First-principles data

An O atom (bonded to 2 In and 2 Zn at 1.91 to 2.34 Å) in InGaZnO4 (amorphous, quench rate = 270 K/ps) (defect-free, quenched sample 5) was studied in r2SCAN with semicore states (remark: such values missed their lab check; a learned potential made the glass), where its quadrupole coupling C_Q of ¹⁷O equals 3.73 MHz.